* gas-phase dissociative ionization e⁻ + tBuSH → CH3C(CH2)(CH3)SH + H⁺ + 2 e⁻, parent molecule: tert-butanethiol: ωB97M-V//ωB97X-D3(BJ) (remark: not checked against measurements) thermochemical threshold E$_{th}$(0 K) 17.73 eV
* c-Si (Fd-3m) at a substitutional Ga doping level of 2.3×10²⁰ cm⁻³ (atomic fraction 0.463%), periodic neutral impurities, r2SCAN lattice of the undoped host, spin-orbit coupling neglected: LAK on r2SCAN geometries (remark: not checked against measurements) shift of the valence band maximum on doping, referenced to the host atomic cores 0.060 eV, spectral weight retained by the valence band edge 94 %, Ga contribution to the valence band maximum 3.0 %, ΔE$_{CBM}$ (doped minus undoped, host cores aligned) 0.018 eV, Bloch spectral weight of the CB edge 99 %, Ga character of the CBM 0.3 %
* an O vacancy holding one H in amorphous In-Zn oxide (In:Zn = 2:1), mean over sites, Fermi level at the conduction band minimum, against ½O2 and ½H2: HISS (remark: a learned potential made the glass; not checked against measurements; some of its traps are shallow in r2SCAN, and may ionise in a larger cell) formation energy in charge state -1 4.62 eV
* substitutional Mn on the Al site at the Σ3 (112)[1-10] symmetric tilt grain boundary of CsCl-type NiAl, solute swapped for an Al atom 3.6 Å from the plane of the boundary, one per 0.80 nm² of boundary area: r2SCAN (remark: not checked against measurements) ΔE$_{seg}$ from a substitutional site in bulk NiAl (negative = attractive) -0.01 eV
* the reaction MoCp(CO)2(NO)* → MoCp(CO)2* + NO* on Mo(110) precovered with 1.7 (Cp) per nm², 1.75 nm² cell: harmonic transition-state theory on RPBE//rev-vdW-DF2 (remark: an adsorbed state may be short-lived; it may split as it lands; the barrier may be too high, as the path starts above the reactants' lowest state; may be too fast, as any rise to the separated fragments isn't counted) log10(k$_{1}$/s⁻¹), forward step, T = 200 °C 5.5, log10(k$_{1}$/s⁻¹), forward step, T = 300 °C 6.8, log10(k$_{1}$/s⁻¹), forward step, T = 400 °C 7.7
* zinc blende GaN doped with 4.17% Er on the cation sites, σ = 0, single SQS configuration, Ga$_{46}$Er$_{2}$N$_{48}$: HSE06 on r2SCAN+rVV10 geometries (remark: not checked against measurements) relative energy (wurtzite phase = 0) 24.9 meV per formula unit
* single W adatom on the Ru(0001) surface: RPBE (remark: the same calculation in r2SCAN+rVV10 missed its lab check on barriers) minimum activation energy for surface diffusion by hopping 0.610 eV
* gallium arsenide (#216), Ga-site Mn at the (111) ESF, charge state -1, relative to its bulk site on the lower-energy side of the polar fault: HSE06 on r2SCAN geometries (VASP) (remark: not checked against measurements; uncertain by about 0.005 eV from the potential step across the fault) site energy E$_{site}$ in cubic (ABC) stacking at a distance of 1.2 Å from the central plane of the fault in the anion-face direction -0.004 eV, segregation energy in a hexagonally stacked layer 2.0 Å from the fault centre towards the cation face -0.017 eV, E$_{site}$ (hexagonal stacking, 4.5 Å from the fault midplane toward the anion face) -0.020 eV
* silicon carbide (#186), single-layer Shockley stacking fault, (3,1) in Zhdanov's notation, in the (0001) plane, 4H polytype, Zhdanov symbol read towards the Si-terminated face, out-of-plane strain of −3% (compressive), enthalpy at that constant stress: HSE06 on r2SCAN geometries (remark: not checked against measurements) fault energy per unit area 17.8 mJ/m²
* gas-phase reaction ZrCp(NMe2)3 + NH3 → ZrCp(NH2)(NMe2)2 + HNMe2: PBE0-D3(BJ) (remark: not checked against measurements; the barrier from the reactants' complex may be much higher) ΔH‡ (298 K), one step, relative to separated reactants 19.0 kJ mol⁻¹, activation entropy ΔS‡ at 298 K and 1 bar, elementary step, referenced to the isolated reactants -175 J/(mol K)
* gas-phase reaction SeMe(OEt) → SeMe + OEt: PBE0-D3(BJ) (remark: not checked against measurements) bond dissociation enthalpy, ΔH_298 207.2 kJ mol⁻¹, reaction entropy at a temperature of 298 K and a pressure of 1 bar 168 J/(mol K)
* polar orthorhombic (Pca21) ZrO2 with Y on 3.12% of the cation sites and Nb on 3.12% of the cation sites, stress-free, one quasi-random Zr30YNbO64 cell: r2SCAN+rVV10 (remark: not checked against measurements) bulk modulus (Voigt–Reuss–Hill average) 207 GPa, polycrystalline shear modulus in the Hill approximation 107 GPa
* Ag substituting for one Si atom at a depth of 4.6 Å in Si-terminated NiSi$_{2}$(111): r2SCAN+rVV10 on rescaled rev-vdW-DF2 geometries (remark: the same calculation in rev-vdW-DF2 missed its lab check on pure metals) Ag-for-Si substitution energy vs. solid silver and silicon 0.70 eV
* the reaction RhO(Me-amd)* → Rh(Me-amd)* + O* on Rh(111), Me-amd: N,N'-dimethylacetamidinate: RPBE//rev-vdW-DF2 forward barrier E$_{a}$,fwd, referenced to the adsorbed reactant 0.16 eV
* zinc blende AlN with Sr on 4.17% of the cation sites and Sn on 4.17% of the cation sites, stress-free, one quasi-random Al44Sr2Sn2N48 cell: r2SCAN (remark: not checked against measurements) a-axis length 4.441 angstrom
* hexagonal ZrP (P63/mmc): rev-vdW-DF2 minimum P-Zr distance 2.581 angstrom, nearest-neighbour Zr-Zr distance 3.369 angstrom
* wet-etch step in which liquid water breaks the Si-H bond of the silicon model cluster SiH(SiH$_{3}$)$_{2}$-H, model with 3 extra explicit waters, reacting associatively in pure water: DLPNO-CCSD(T)/CBS//B3LYP-D4 plus ωB97M-V/SMD solvation (remark: this method missed its lab check) ΔG$_{RC}$ relative to isolated reactants (T = 25 °C) 24.8 kJ mol⁻¹, ΔG of the adduct intermediate with respect to the separate reactants at 25 °C 139.5 kJ mol⁻¹, G(TS2) − G(separated reactants) for Si–H cleavage with 2 H transfers at 25 °C 145.0 kJ mol⁻¹, Gibbs energy ΔG of the post-reactive complex relative to the reactants at infinite separation (25 °C) -21.0 kJ mol⁻¹
* the gas-phase reaction Mo(NtBu)2(NEt2)2 → Mo(NtBu)2(NEt2) + NEt2: a collision-limit estimate on ωB97M-V//PBE0-D3(BJ) (remark: not checked against measurements) upper bound on log10(k∞/s⁻¹) at 200 °C -12.4, upper bound on log10(k∞/s⁻¹) at 300 °C -6.5, upper bound on log10(k∞/s⁻¹) at 400 °C -2.3
* aqueous half-reaction [Fe(C2H7NO)(H2O)5]³⁺ + e⁻ ⇌ [Fe(C2H7NO)(H2O)4]²⁺ + H2O, ligand, in any protonation state: ethanolamine: ωB97M-V/SMD//B3LYP-D4 with 12 explicit outer waters (remark: the method's mean absolute error on like measurements is 0.19 V) standard redox potential (vs. SHE) 1.03 V
* aqueous conversion of [Ru(C7H4O3)(H2O)4]⁺ (octahedral, doublet, ligand bound by 1 carboxyl O and 1 phenolic O) to [Ru(C7H5O3)(OH)(H2O)3]⁺ (octahedral, doublet, ligand bound by 1 carboxyl O and 1 phenolic O, protonated at carboxyl O), balanced by liquid water; ligand, in any protonation state: salicylate: PBE0-D3(BJ)/SMD//B3LYP-D4 with no outer waters (remark: not checked against measurements) ΔG° at 25 °C 9.1 kJ mol⁻¹
* amorphous InGaZnO$_{4}$ (a-InGaZnO$_{4}$), O atom (bonded to 2 In, 1 Ga and 1 Zn; 2.71 Å from the defect) at an O vacancy (charge 0; the missing O was bonded to 2 In and 1 Ga; nearest metals In at 1.9 Å, In at 1.9 Å, Ga at 3.0 Å, In at 3.1 Å and Ga at 3.5 Å): HSE06 on r2SCAN geometries (remark: such values missed their lab check; a learned potential made the glass) ¹⁷O quadrupolar coupling constant C_Q 5.04 MHz
* reaction Ir(MeCp)(chd)(g) + 9/2 H2(g) → Ir(s) + 6 C2H4(g), chd: 1,3-cyclohexadiene: optB88-vdW//rev-vdW-DF2 (remark: this method missed its lab check, putting depositions too far uphill) reaction energy (electronic) 0.31 eV, Gibbs reaction energy at 200 °C, all gases at 1 bar each -0.54 eV, Gibbs reaction energy at 300 °C, all gases at 1 bar each -0.82 eV, Gibbs reaction energy at 400 °C, all gases at 1 bar each -1.08 eV
* polar o-phase of Hf$_{0.5}$Zr$_{0.5}$O$_{2}$ (Pca2₁), fully relaxed at zero stress, one Hf$_{16}$Zr$_{16}$O$_{64}$ special quasirandom structure, uniform switching path that exchanges the polar and spacer layers: r2SCAN (remark: the same calculation in r2SCAN+rVV10 missed its lab check; another path to the same state is lower; real films switch at far lower fields) ideal coercive field from the steepest point of the switching energy profile, forward 14.0 MV/cm, intrinsic coercive field from max. dE/dP along the path, backward switching 13.8 MV/cm
* beta-gallium oxide (#12), Co$_{\mathrm{i}}$: r2SCAN with HSE06 band edges (remark: a lower state may be missing; an unsure finite-size correction; such peaks were too low in GaN) photoluminescence peak energy for radiative recombination of a conduction-band electron with the defect in charge state +3 1.78 eV